Simulation summary

With HSE06 on r²SCAN+rVV10 geometries, we obtain for a two-dimensional NbOCl₂ monolayer with the NbOI₂-type lattice (unpolarized state clamped to the polar lattice, +1% equibiaxial strain) (remark: not checked against measurements) a total energy with respect to the polar structure of 147.62 meV per 8-atom cell.
Calculations on monolayer NbOI₂ in the NbOI₂-type structure (in a form with no polar shift, on the polar form's lattice) with GGA-PBEsol (remark: not checked against measurements) yield a total energy with respect to the polar structure of 0.37 meV per 8-atom cell.
With GGA-PBEsol, we obtain for an NbOI2-type monolayer of NbOBr2 (at +2% biaxial strain, in a form with no polar shift, on the polar form's lattice) (remark: not checked against measurements) a total energy with respect to the polar structure of 118.23 meV per 8-atom cell.